Simulation summary

Calculations on Fe2Co6PdPtNi6 (space group I-42m) with DFT-PBE (remark: doubtful: it includes the strain energy of another functional's geometry) yield a ΔE_mix vs. P-4m2 FeCo₃PtNi₃ and P-4m2 FeCo₃PdNi₃ of -2.231 meV atom⁻¹.